Simulation summary

With DFT (LDA), we obtain for ZrTiS2Se2 (space group P-3m1) a D(E) averaged from about 0.4 eV below to about 0.4 eV above E_F of 0.210 states/eV per atom.
With PW91, we obtain for a two-dimensional structure of NbS2 (remark: doubtful) a D(E) averaged from about 0.4 eV below to about 0.4 eV above E_F of 0.687 states/eV per atom.
Calculations on SrSnPb2 (space group P4/mmm) with SCAN (remark: doubtful) yield a D(E) averaged from about 0.4 eV below to about 0.4 eV above E_F of 0.479 states/eV per atom.
Calculations on monoclinic SiSn (space group #6) with DFT-PBEsol yield a D(E) averaged from about 0.4 eV below to about 0.4 eV above E_F of 0.137 states/eV per atom.
With rVV10, we obtain for As substituting for Si (site 2 of 2) in 6R-CaSi2 (space group R-3m) (1 in 16) a D(E) averaged from about 0.4 eV below to about 0.4 eV above E_F of 0.262 states/eV per atom.
Calculations on the neutral vanadium vacancy (Vac_V) in V2AlC MAX phase (32-site supercell) with DFT-r2SCAN yield a D(E) averaged from about 0.4 eV below to about 0.4 eV above E_F of 0.532 states/eV per atom.
With DFT-PBE, we obtain for antimony incorporated on the silicon sublattice (Sb_Si) in fluorite-type NiSi2 (sublattice concentration 1/16) a D(E) averaged from about 0.4 eV below to about 0.4 eV above E_F of 0.319 states/eV per atom.
With rev-vdW-DF2, we obtain for monoclinic Si3CGe2 (space group #8) a D(E) averaged from about 0.4 eV below to about 0.4 eV above E_F of 0.080 states/eV per atom.
Calculations on silicon incorporated on the germanium sublattice (Si_Ge) in trigonal YAl2Ge2 (space group #164) (sublattice concentration 1/12) with DFT (LDA) yield a D(E) averaged from about 0.4 eV below to about 0.4 eV above E_F of 0.309 states/eV per atom.
Calculations on a neutral hafnium-on-zirconium antisite (Hf_Zr) (site 1 of 2) in orthorhombic HfZr3CN3 (space group #47) (32-site supercell) with r2SCAN+SOC yield a D(E) averaged from about 0.4 eV below to about 0.4 eV above E_F of 0.280 states/eV per atom.
With PBE+D3(BJ), we obtain for Cl substituting for Se (site 1 of 3) in HfSnSe3Te (space group P3m1) (8.33% Cl) a D(E) averaged from about 0.4 eV below to about 0.4 eV above E_F of 0.243 states/eV per atom.
Calculations on the (10-10) facet of hexagonal WN (space group #186) (7.5 Å thick) with r2SCAN+rVV10 yield a D(E) averaged from about 0.4 eV below to about 0.4 eV above E_F of 0.530 states/eV per atom.